Calculated properties

compound	symmetry	case	theory	remark	result
alpha-Al2O3	R-3c	Zn on Al's site next to a vacancy of Al, charge -1, spin 3/2, about C1 symmetry, nucleus: O with 3 Al at 1.87 to 1.93 Å, 3.26 Å from the atom with the most spin	PBEsol on HSE06 geometries	the ground state is unsure	isotropic ¹⁷O hyperfine coupling a -8.92 MHz; axial ¹⁷O hyperfine coupling b (A∥ = a + 2b) -29.5 MHz; quadrupole coupling eQVzz/h of ¹⁷O -8.33 MHz; net spin on the atom (in its Voronoi cell) 0.573 electrons
o-hafnium(IV) oxide	Pca21, No. 29	In_Hf, charge -2, spin 1/2, about C1 symmetry, nucleus: O with 2 Hf at 2.03 Å and 1 In at 2.15 Å, 2.15 Å from the atom with the most spin	DD-PBE0 on HSE06 geometries	this charge is never the stable one; the electron may be partly the host's own	isotropic ¹⁷O hyperfine coupling a -109 MHz; axial ¹⁷O hyperfine coupling b (A∥ = a + 2b) -8.69 MHz; quadrupole coupling eQVzz/h of ¹⁷O 1.77 MHz; net spin on the atom (in its Voronoi cell) 0.070 electrons
bixbyite yttrium sesquioxide	-	Ni_Y, charge 0, spin 1/2, on the Y site with 6 O at a mean 2.28 Å, about Ci symmetry, nucleus: O with 1 Ni at 2.00 Å and 3 Y at 2.34 to 2.35 Å, 2.0 Å from the atom with the most spin, mean of 2 alike	r2SCAN on HSE06 geometries	in a test radical the isotropic part was over 25% off the all-electron value	isotropic ¹⁷O hyperfine coupling a -3.02 MHz; axial ¹⁷O hyperfine coupling b (A∥ = a + 2b) 5.68 MHz
hafnium zirconate	Pc, No. 7	Ta_Hf, polar orthorhombic phase, Hf and Zr in alternate (001) planes, charge -2, spin 1/2, about C1 symmetry, nucleus: O with 2 Hf at 2.13 to 2.26 Å and 2 Zr at 2.15 to 2.25 Å, 3.7 Å from the atom with the most spin	PBEsol on HSE06 geometries	this charge is never the stable one	isotropic ¹⁷O hyperfine coupling a -6.62 MHz; axial ¹⁷O hyperfine coupling b (A∥ = a + 2b) -1.65 MHz; quadrupole coupling eQVzz/h of ¹⁷O -1.41 MHz; net spin on the atom (in its Voronoi cell) 0.025 electrons
hafnon (hafnium(IV) silicate)	-	Sn_Hf, charge -1, spin 1/2, about D2d symmetry, nucleus: O with 1 Si at 1.62 Å and 2 Hf at 2.08 to 2.32 Å, 4.59 Å from the atom with the most spin, mean of 4 alike	r2SCAN on HSE06 geometries	this charge is never the stable one; in a test radical the isotropic part was over 25% off the all-electron value	isotropic ¹⁷O hyperfine coupling a -10.7 MHz; axial ¹⁷O hyperfine coupling b (A∥ = a + 2b) -1.39 MHz
monoclinic gallium sesquioxide	-	Fe_Ga-Zn_Ga complex, charge +1, spin 3/2, on the Ga site with 4 O at a mean 1.84 Å and the Ga site with 6 O at a mean 2.00 Å, about C1 symmetry, nucleus: O with 1 Fe at 1.72 Å, 1 Zn at 2.07 Å and 1 Ga at 2.10 Å, 1.72 Å from the atom with the most spin	DD-PBE0 on HSE06 geometries	the ground state is unsure	isotropic ¹⁷O hyperfine coupling a -12.6 MHz; axial ¹⁷O hyperfine coupling b (A∥ = a + 2b) 13.8 MHz; quadrupole coupling eQVzz/h of ¹⁷O -6.45 MHz; net spin on the atom (in its Voronoi cell) 0.216 electrons
periclase (magnesium monoxide)	-	N_O-V_Mg complex, charge -1, spin 1, about C2v symmetry, nucleus: O with 6 Mg at 2.08 to 2.14 Å, 2.93 Å from the atom with the most spin, mean of 2 alike	HSE06 hybrid DFT	-	isotropic ¹⁷O hyperfine coupling a -4.25 MHz; axial ¹⁷O hyperfine coupling b (A∥ = a + 2b) -4.13 MHz; quadrupole coupling eQVzz/h of ¹⁷O -0.93 MHz; field-gradient asymmetry η 0.60; net spin on the atom (in its Voronoi cell) 0.044 electrons; net s spin on the atom (in its PAW sphere) 0.001 electrons
monoclinic zirconium(IV) oxide	P21/c, No. 14	C_O-Hf_Zr complex, charge +1, spin 1/2, on the O site with 3 Zr at a mean 2.09 Å, about C1 symmetry, nucleus: O with 3 Zr at 2.13 to 2.29 Å and 1 Hf at 2.14 Å, 2.68 Å from the atom with the most spin	HSE06 hybrid DFT	-	isotropic ¹⁷O hyperfine coupling a -6.30 MHz; axial ¹⁷O hyperfine coupling b (A∥ = a + 2b) -1.99 MHz; quadrupole coupling eQVzz/h of ¹⁷O -0.85 MHz; field-gradient asymmetry η 0.33; net spin on the atom (in its Voronoi cell) 0.014 electrons; net s spin on the atom (in its PAW sphere) 0.001 electrons